DFT results

Compound & Space group & System & Functional & Remark & Result \\
\hline
H_i near the Si$_{3}$N$_{4}$/Al$_{0.25}$Ga$_{0.75}$N interface, both polar faces of Al$_{0.25}$Ga$_{0.75}$N & - & 1.2 Å into the Al0.25Ga0.75N from interface 1, the metal face, (0001), of Al0.25Ga0.75N against Si3N4, bonded to 1 N at charge +1, bonded to 2 Al + 1 Ga at charge -1 & HISS & one site in one model; a metastable level in HSE06; the H stays a proton, with its electrons on the stack's own atoms; the same calculation in HSE06 missed its lab check & transition level above valence band of Al0.25Ga0.75N (+1/0) 4.14 eV \\
short-circuited W(110)/Pca2_1-Hf$_{0.5}$Zr$_{0.5}$O$_{2}$(001)/W(110) heterostructure & - & 8 cation planes thick, ordered alloy, bcc W strained to fit the film, abrupt single-domain model, polarization counted from cubic fluorite, with Ta in place of all the outermost cations and 1/2 O added for each outermost cation at its top interface, polarized toward the top interface & RPBE on r2SCAN+rVV10 geometries & the same calculation in HSE06 missed its lab check & electron barrier (interface that the polarization points away from) 1.37 eV; electron barrier (interface that the polarization points toward) 1.03 eV; hole barrier (interface that the polarization points away from) 2.79 eV; hole barrier (interface that the polarization points toward) 3.12 eV \\
Sr-substituted polar orthorhombic ZrO$_{2}$ with Sr on 3.12% of cation sites and 1.56% of the O sites vacant to compensate it & - & (111) film at -1% biaxial strain, one quasi-random Zr31SrO63 cell, single domain, axis 1 the long one and 3 along the polarization as counted from fluorite & r2SCAN & not checked against measurements & elastic constant C44 84 GPa; elastic constant C55 81 GPa; elastic constant C66 114 GPa \\
amorphous In-Zn oxide (In:Zn = 1:3) & - & O atom (neighbours Zn at 1.92 Å (which has 4 O), Zn at 1.94 Å (4 O), In at 2.05 Å (3 O); 2.83 Å from the defect) at an O vacancy (charge +1; the missing O was bonded to 2 In and 2 Zn; nearest metals In at 1.8 Å, In at 2.3 Å, Zn at 2.5 Å, Zn at 2.9 Å and Zn at 2.9 Å) & LAK on r2SCAN geometries & not checked against measurements; a learned potential made the glass; it may ionize in a larger cell; this form is never the stable one in HSE06 & isotropic ¹⁷O hyperfine coupling -74.0 MHz; principal ¹⁷O hyperfine value (smallest in size) -56.0 MHz; principal ¹⁷O hyperfine value (middle in size) -56.0 MHz; principal ¹⁷O hyperfine value (largest in size) -110 MHz \\
gas-phase dissociative ionization e⁻ + ZnEt(NCO) → ZnEt⁺ + NCO + 2 e⁻ & - & - & B2GP-PLYP-D3(BJ)//ωB97X-D3(BJ) & not checked against measurements & thermochemical threshold energy at 0 K 11.59 eV \\
rutile TiO$_{2}$ with 1 Pb_Ti and 2 H_i per 8-f.u. cell & - & lowest arrangement found, stress-free, space group Cm, the ideal rutile cell's axes a ≤ b & PBEsol on r2SCAN+rVV10 geometries & this method missed its lab check & optical permittivity along a 5.92; optical permittivity along b 6.23; optical permittivity along c 6.81 \\
gas-phase reaction SiH3Cl + H2O → SiH2Cl(OH) + H2 & - & - & CCSD(T)//PBE0-D3(BJ) & not checked against measurements; the barrier from the reactants' complex may be much higher & activation enthalpy at 298 K (one step, from separated reactants) 138.7 kJ/mol \\
bare Ru(0001) & - & Hf atom (bonded to 12 C) of intact adsorbed HfCp2Me2, coverage 0.99 per nm² & r2SCAN on r2SCAN+rVV10 geometries & at best metastable, as a reacted form is lower & Bader charge of Hf (ground state) 2.13 e \\
free-standing (001) slab of polar orthorhombic (Pca21) HfO$_{2}$ with 6 cation layers & - & polar axis c, 1×2 cell, with 3 × (OH⁻ added on the positive face and H⁺ added on the negative face) per 52 Å² cell & r2SCAN+rVV10 & not checked against measurements & polar displacement in the film's middle as a share of the bulk's (along the bulk's direction) 164 %; polar displacement of the cations relative to the anions in the film's middle (in-plane magnitude) 0.041 Å; polar displacement of the cations relative to the anions in the film's middle (toward the positive face) 0.471 Å \\
decomposition of adsorbed CCCC to adsorbed CCC and adsorbed atomic carbon on the Rh(211) surface & - & - & r2SCAN+rVV10//rev-vdW-DF2 & not checked against measurements; the slab's lower magnetic state isn't used & reaction energy (each species adsorbed separately) -0.45 eV \\
gas-phase dissociative ionization e⁻ + SiF(OMe)3 → SiF(OMe)2 + OCH3⁺ (rearranged) + 2 e⁻ & - & - & ωB97M-V//ωB97X-D3(BJ) & not checked against measurements & thermochemical threshold energy at 0 K 12.53 eV \\
a-InGaO (In:Ga = 1:5) & - & O atom (bonded to 3 Ga; 3.09 Å from the defect) at interstitial H (charge -1; as a hydroxyl; nearest metals Ga at 2.6 Å, Ga at 2.6 Å, Ga at 2.7 Å, Ga at 2.8 Å and Ga at 2.8 Å) & r2SCAN & not checked against measurements; a learned potential made the glass; metals trap two of the electrons, and in HSE06 such forms are almost never as stable as charge +1; includes a lasting rearrangement of the glass; without the cell's charged background, about 0.2 eV higher per unit of positive charge; with the core hole its sign may differ & initial-state O 1s binding-energy shift (relative to its element's mean in the defect-free film) -0.55 eV; initial-state O 1s binding-energy shift (relative to the same atom without the defect) 0.01 eV \\
amorphous InGaZnO4 with 6.9 OH per nm² & - & surface Zn atom (bonded to 4 O; 1.5 Å below the adsorbate-free surface's top heavy atom) beside the adsorbed product of the step O-H* + O-Mg(C5H5)* → (O)2Mg* + CpH (earlier: MgCp2 binds at O-H and loses Cp as CpH), coverage 0.86 per nm² & PBEsol ΔSCF on r2SCAN+rVV10 geometries & its lab check passed, but had no case like this; one small patch, and a learned potential made the glass; the surface is metastable, as it has a lower form; the product may have lower forms & core-level Zn 2p3/2 binding-energy shift (relative to the substrate's own line) 0.13 eV \\
tetragonal Ni$_{3}$P & - & r2SCAN structure & r2SCAN + Boltzmann transport with a constant mean free path & this method missed its lab check; the bands' parts of the mean Hall coefficient nearly cancel, so unequal scattering could change even its sign; so anisotropic that a polycrystal's value can lie far from the mean & apparent carrier density from the size of the mean Hall coefficient at 295 K 5.02 ×10²² cm⁻³; Hall mobility at 295 K per nm of mean free path 0.747 cm²/(V s) \\
rutile GeO2 & P42/mnm & Hf on Ge's site, neutral, 1e20 defects/cm³ & PBEsol (partly with r2SCAN force constants) + T-matrix and Boltzmann transport & the same calculation in r2SCAN missed its lab check & mean phonon-defect scattering rate from the force-constant change alone (1.5 THz) 0.34 ns⁻¹; mean phonon-defect scattering rate from the force-constant change alone (2 THz) 4.3 ns⁻¹; mean phonon-defect scattering rate from the force-constant change alone (3 THz) 12 ns⁻¹; mean phonon-defect scattering rate from the force-constant change alone (4 THz) 31 ns⁻¹; mean phonon-defect scattering rate from the force-constant change alone (6 THz) 44 ns⁻¹; mean phonon-defect scattering rate from the force-constant change alone (8 THz) 54 ns⁻¹ \\
NMe3 adsorbed on bare Ir(111) & - & coverage 0.98 per nm², intact & rev-vdW-DF2 & - & shortest bond from adsorbate N to surface Ir 2.28 Å \\
face-centred cubic copper (110) with 8.3 × 10¹⁸ fluorine atoms per m², deposited randomly and annealed & - & mean of 2 samples, 108 Å² surface cell & r2SCAN & - & mean Cu-F bond length between added atoms and the substrate 1.92 Å \\
Me-amd adsorbed on Al/Ni-terminated NiAl(110) precovered with 12.8 Al per nm² & - & 0.94 nm² cell, Me-amd: N,N'-dimethylacetamidinate & r2SCAN+rVV10//rev-vdW-DF2 & the same calculation in rev-vdW-DF2 missed its lab check on clean surfaces & formation energy (against CH4(g), NH3(g) and H2(g)) 3.33 eV; change in adsorption energy from the clean surface (positive if weaker) -0.38 eV \\
bare W(110) & - & Mo(CO)6 adsorbed on a full inhibitor layer of pyrrole (bound by pyrrole → C4H4N* + ½ H2; 4.7 per nm²), less one molecule per cell,, 1.48 nm² cell, gas at 10 Pa & transition-state theory on rev-vdW-DF2//r2SCAN+rVV10 & not checked against measurements; with estimated vibrations & log10 of the equilibrium fractional coverage by the intact molecule, ignoring reactions (250 °C) -8.0 \\
amorphous In-Ga-Zn oxide (In:Ga:Zn = 2:1:1) & - & O atom (bonded to 4 In; 3.92 Å from the defect) at an O vacancy holding one H (charge -1; as H on metal; the missing O was bonded to 3 In and 1 Zn; nearest metals In at 2.0 Å, In at 2.1 Å, Zn at 2.3 Å, In at 2.5 Å and Zn at 3.3 Å) & r2SCAN & not checked against measurements; a learned potential made the glass; it may ionize in a larger cell; metals trap two of the electrons, and in HSE06 such forms are almost never as stable as charge +1; includes a lasting rearrangement of the glass; without the cell's charged background, about 0.2 eV higher per unit of positive charge; with the core hole its sign may differ & initial-state O 1s binding-energy shift (relative to its element's mean in the defect-free film) 0.13 eV; initial-state O 1s binding-energy shift (relative to the same atom without the defect) -0.16 eV \\
diamond cubic Si & - & S on a lattice site (S$_{\mathrm{Si}}$) & HSE06 & - & zero phonon line (electron capture at charge +2) 0.68 eV \\
gas-phase dissociative electron attachment e⁻ + PdCpF → PdCp + F⁻ & - & - & r2SCAN-D4//ωB97X-D3(BJ) & not checked against measurements; a ground state's spin is unsure; a structure keeps a stray imaginary mode & thermochemical threshold energy at 0 K 0.86 eV \\
adsorbed MoF$_{4}$ on β-phase Mo$_{2}$N(001) with a mixed Mo–N termination & - & - & rev-vdW-DF2 & - & zero-point energy change on adsorption 0.07 eV; net Bader charge on the adsorbate -1.36 e; work function change on adsorption (one adsorbate per 1.08 nm²) 0.21 eV; highest harmonic wavenumber of the adsorbate 497 cm-1 \\
wurtzite-structure AlN with 8.33% of its cation sites occupied by La & - & (0001) film at +3% biaxial strain, one quasi-random Al44La4N48 cell & LDA & the same calculation in r2SCAN+rVV10 missed its lab check & optical permittivity perpendicular to c 5.08; optical permittivity along c 5.21 \\
amorphous In-Zn oxide (In:Zn = 2:1) & - & Zn atom (neighbours O at 1.90, 1.94, 1.95 and 2.07 Å; nearest metal In at 2.97 Å; 4.34 Å from the defect) at interstitial H (charge 0; as H on metal; nearest metals Zn at 1.7 Å, In at 2.1 Å, Zn at 3.0 Å, Zn at 3.3 Å and In at 3.4 Å) & r2SCAN & a learned potential made the glass; the structure isn't a minimum in HSE06; the isotropic part lacks core polarization; this form is never the stable one in HSE06 & isotropic ⁶⁷Zn hyperfine coupling -0.8 MHz; principal ⁶⁷Zn hyperfine value (smallest in size) -3.1 MHz; principal ⁶⁷Zn hyperfine value (middle in size) -4.8 MHz; principal ⁶⁷Zn hyperfine value (largest in size) 5.5 MHz \\
HfO$_{2}$ in the polar orthorhombic Pca2_1 structure with Y replacing 6.25% and Sc replacing 6.25% of the cations, charge-balanced by vacancies on 3.12% of the O sites & - & stress-free, one quasi-random Hf28Y2Sc2O62 cell, single domain, axis 1 the long one and 3 along the polarization as counted from fluorite & PBEsol & not checked against measurements & elastic constant C44 77 GPa; elastic constant C55 73 GPa; elastic constant C66 106 GPa \\
a-InGaO (In:Ga = 1:1) & - & O atom (bonded to 3 In; to 4 In without the defect; 3.96 Å from the defect) at an O vacancy (charge +2; the missing O was bonded to 2 In and 1 Ga; nearest metals In at 2.1 Å, Ga at 2.5 Å, In at 2.6 Å, In at 3.2 Å and In at 3.3 Å) & r2SCAN & not checked against measurements; a learned potential made the glass; includes a lasting rearrangement of the glass; without the cell's charged background, about 0.2 eV higher per unit of positive charge; with the core hole its sign may differ & initial-state O 1s binding-energy shift (relative to its element's mean in the defect-free film) -0.49 eV; initial-state O 1s binding-energy shift (relative to the same atom without the defect) -0.51 eV \\
ionizing electron–Rh(SiH$_{3}$)(CO)$_{3}$ collision producing Rh(SiH$_{3}$)(CO)$_{2}$ + CO⁺ + 2e in the gas phase & - & - & B2GP-PLYP-D3(BJ)//ωB97X-D3(BJ) & not checked against measurements & thermochemical threshold energy at 0 K 15.40 eV \\
LiAl & Fd$\bar{3}$m & random vacancies on the Li sublattice, 6.2 per 100 lattice sites, or 12% of the Li sites, atoms at rest, averaged over directions & LDA + Kubo-Greenwood on PBEsol geometries & not checked against measurements; over 15% unsure, as the sampled cells differ; the extrapolation to zero broadening is over 20% unsure; the cells have too few levels near the Fermi level for a sure extrapolation; unreliable and perhaps mostly an artifact, as the method gives even the perfect crystal a sizable resistivity & residual resistivity 11.8 μΩ cm; residual resistivity per defect concentration 1.9 μΩ cm per % of sites \\
SiH$_{2}$Cl$_{2}$* dissociation to SiH$_{2}$Cl* + Cl* over Br-precovered (8.8 nm⁻²), Si-terminated C54-TiSi$_{2}$(111) & - & 1.36 nm² cell & RPBE//rev-vdW-DF2 & the layer has a lower arrangement that the search missed; the surface itself rearranges; counts from the reactant's rearranged layer; the top may be too high, as its layer is in a higher form than the reactant's; the search may have missed a lower arrangement of the layer; may include a further rebuilding of the surface; the layer is metastable; only an estimate, as no saddle converged & energy of the transition state relative to the gas-phase reactant 4.13 eV \\
Al$_{2}$O$_{3}$ layer on the (0001) surface of Al$_{0.25}$Ga$_{0.75}$N & - & Al atom (bonded to 3 N at 1.88 to 1.91 Å; 1.9 Å from the defect's centre; 6.0 Å into the Al0.25Ga0.75N from the interface at the Ga face (0001) of Al0.25Ga0.75N) at an N vacancy (charge 0; spin moment 1 μB; 6.1 Å into the Al0.25Ga0.75N from the interface at the N face (000-1) of Al0.25Ga0.75N) in a stack & PBEsol ΔSCF on HSE06 geometries & atoms' shifts narrowly missed their lab check; one small model of the interface; the glass has partly ordered; includes a move of the unpaired electrons, which photoemission may not show; the frozen core made Al's shifts 12% off in test molecules & final-state (screening) part of the Al 2p shift (relative to the same atom without the defect) -0.52 eV \\
zinc blende AlN doped with 16.7% Lu on the cation sites & - & stress-free, one quasi-random Al40Lu8N48 cell & HSE06 on r2SCAN+rVV10 geometries & not checked against measurements & highest filled level relative to the wurtzite phase's (aligned at the anions) -0.06 eV; lowest empty level relative to the wurtzite phase's (aligned at the anions) -0.78 eV \\